DFT results

crystal & space group & method & result \\
\hline
Ta2NbSi6 & C222 & r²SCAN & average Bader charge of Ta 0.95 e; average Bader charge of Nb 0.90 e; average Bader charge of Si -0.47 e \\
monoclinic RbHoP$_{4}$O$_{12}$ & No. 14 & r²SCAN & rubidium electric field gradient (V$_{zz}$) -3.14 ×10²¹ V/m²; electric field gradient asymmetry η at the rubidium nucleus 0.46; absolute value of the nuclear quadrupole coupling constant of rubidium 10.1 MHz; highest Rb NQR frequency 5.24 MHz \\